## 5-layer stack of MoS2 in AbA CaC AbA BaB AcA stacking, stacking sequence read from the bottom up, capital letters denote anions
HSE06-D3(BJ) on r²SCAN+rVV10 geometries results
remark: not checked against measurements
electrostatic potential of the top vacuum region relative to the bottom one: -51.9 mV
vertical 2D polarization (up is positive): -0.460 pC/m

## a bilayer of WSSe (Se-W-S from the bottom) on MoSSe (S-Mo-Se from the bottom) in AbA AbA stacking, sites lettered from the bottom, anions in capitals, strained to a common lattice
rev-vdW-DF2 results
remark: not checked against measurements
electrostatic potential of the top vacuum region relative to the bottom one: 39.9 mV